Formula; Space group; Theory; Mean density of states in a window of roughly ±0.2 eV centred on E_F [states/eV per atom]; Fermi-surface average of v_F [10⁵ m/s]
Cr2Tl; I4/mmm; DFT-PBEsol; 0.936; 2.941